DFT results

gaseous Hf(OH)4, name: tetrahydroxohafnium | B2GP-PLYP-D3(BJ)//ωB97X-D3(BJ) (remark: not checked against measurements) | ionization energy without geometry relaxation: 11.11 eV | adiabatic ionization energy: 10.53 eV
gaseous Sn(O)Me, name: methyloxotin | CCSD(T)//ωB97X-D3(BJ) (remark: not checked against measurements) | ionization energy without geometry relaxation: 8.96 eV | IP_ad (cation rearranges during geometry optimization): 5.35 eV | vertical electron affinity: 2.32 eV | electron affinity (adiabatic): 2.40 eV | vertical detachment energy (VDE) of the anion: 2.38 eV
gaseous AlH(iPr), name: hydrido(isopropyl)aluminium | CCSD(T)//ωB97X-D3(BJ) (remark: not checked against measurements) | ionization energy without geometry relaxation: 7.12 eV | vertical electron affinity: 0.76 eV | electron affinity (adiabatic): 1.12 eV | vertical detachment energy (VDE) of the anion: 1.35 eV
gaseous ScCl3(CO), name: carbonyltrichloroscandium | CCSD(T)//ωB97X-D3(BJ) (remark: not checked against measurements) | ionization energy without geometry relaxation: 11.45 eV | adiabatic ionization energy: 10.73 eV | vertical electron affinity: 0.87 eV | electron affinity (adiabatic): 1.77 eV | vertical detachment energy (VDE) of the anion: 2.41 eV
gaseous Zr(OMe)3(SMe), name: (methanethiolato)trimethoxozirconium | PBE0-D3(BJ)//ωB97X-D3(BJ) (remark: not checked against measurements) | ionization energy without geometry relaxation: 8.23 eV | adiabatic ionization energy: 7.80 eV
gaseous Ru(C4H6)(CO), name: (butadiene)(carbonyl)ruthenium | B2GP-PLYP-D3(BJ)//ωB97X-D3(BJ) (remark: not checked against measurements) | ionization energy without geometry relaxation: 7.73 eV | adiabatic ionization energy: 7.22 eV | vertical electron affinity: 0.65 eV | electron affinity (adiabatic): 0.97 eV | vertical detachment energy (VDE) of the anion: 1.20 eV
gaseous IrH(CO), name: carbonylhydridoiridium | ωB97M-V//ωB97X-D3(BJ) (remark: not checked against measurements) | ionization energy without geometry relaxation: 8.19 eV | adiabatic ionization energy: 8.08 eV | vertical electron affinity: 0.94 eV | vertical detachment energy (VDE) of the anion: 2.59 eV
gaseous Hf(vinyl)Cl3, name: trichloro(vinyl)hafnium | r2SCAN-D4//ωB97X-D3(BJ) (remark: not checked against measurements) | ionization energy without geometry relaxation: 10.17 eV | adiabatic ionization energy: 9.24 eV | vertical electron affinity: 0.71 eV | electron affinity (adiabatic): 0.93 eV | vertical detachment energy (VDE) of the anion: 1.81 eV
gaseous InCl(OiPr), name: chloro(isopropoxo)indium | ωB97M-V//ωB97X-D3(BJ) (remark: not checked against measurements) | ionization energy without geometry relaxation: 8.43 eV | vertical electron affinity: 2.28 eV | electron affinity (adiabatic): 2.99 eV | vertical detachment energy (VDE) of the anion: 3.48 eV
gaseous SrS, name: strontium monosulfide | CCSD(T)//ωB97X-D3(BJ) (remark: not checked against measurements) | ionization energy without geometry relaxation: 6.63 eV | adiabatic ionization energy: 6.38 eV | vertical electron affinity: 1.10 eV | electron affinity (adiabatic): 1.21 eV | vertical detachment energy (VDE) of the anion: 1.21 eV
gaseous ZrCl3(OEt), name: trichloro(ethoxo)zirconium | r2SCAN-D4//ωB97X-D3(BJ) (remark: not checked against measurements) | ionization energy without geometry relaxation: 10.32 eV | adiabatic ionization energy: 9.96 eV | vertical electron affinity: 0.25 eV | electron affinity (adiabatic): 0.94 eV | vertical detachment energy (VDE) of the anion: 1.79 eV
gaseous Nb(NMe2)3, name: tris(dimethylamido)niobium | ωB97M-V//ωB97X-D3(BJ) (remark: not checked against measurements) | ionization energy without geometry relaxation: 5.89 eV | adiabatic ionization energy: 5.11 eV